Simulation summary

Ag<sub>2</sub>HgSeSiTe<sub>3</sub> (#8), Cd-on-Si substitution by the study of a defect in DD-RSH-CAM (with r2SCAN+rVV10's lattice and size correction) → DD-RSH-CAM acceptor ionisation energy of the defect, measured from the valence band edge 0.10 eV, distance of the deepest charge transition level from the closer band edge, calculated with DD-RSH-CAM 0.38 eV
Ge<sub>16</sub>MnO<sub>56</sub>Y<sub>15</sub> (#8) by r2SCAN → formation energy from the elements -2.79 eV atom⁻¹
(11-20)-oriented AlSbTeZn surface (#160) by r2SCAN+rVV10 → electron affinity (semilocal DFT) 3.52 eV, E<sub>vac</sub> − E<sub>VBM</sub> (semilocal DFT) 5.15 eV
(0 0 1)-oriented scheelite-type barium tungstate surface (#88) by r2SCAN → ionization potential 7.20 eV
N<sub>24</sub>Nb<sub>7</sub>PZn<sub>16</sub> (#6) by r2SCANh → cell volume per atom 12.2 Å³/atom
potassium yttrium pyrophosphate (#63) by DD-RSH-CAM with spin-orbit coupling → theoretical smallest vertical gap relative to the band gap E<sub>g</sub>, both from DD-RSH-CAM 0.00 eV
(0 1 0)-oriented Cu<sub>2</sub>S<sub>3</sub>SiTeZn surface (#8) by r2SCAN+rVV10 → surface energy 0.65 J/m2
Fe<sub>64</sub>PdSi<sub>63</sub> (#221) by r2SCAN (remark: the magnetic order is undecided) → net spin moment 0.00 Bohr magnetons per atom
IrPS (#198) by r2SCAN → net spin moment 0.00 Bohr magnetons per atom
Al<sub>4</sub>CdSSb<sub>4</sub> (#160) by derived from a search for surface states (r2SCAN+rVV10) (remark: may differ on a face or cut of like energy) → surface band gap as a percentage of the bulk gap at the semi-local level 100 %
IrSc<sub>6</sub>Te<sub>2</sub> (#189) by r2SCAN → density 5.98 g/cc, decomposition energy (negative if stable) 8 meV per atom, cohesive energy per atom 4.89 eV atom⁻¹, DOS at E<sub>F</sub> 0.93 per eV per atom
Pd<sub>23</sub>Sb<sub>12</sub>SnTe<sub>12</sub> (#146) by r2SCAN → net spin moment 0.00 Bohr magnetons per atom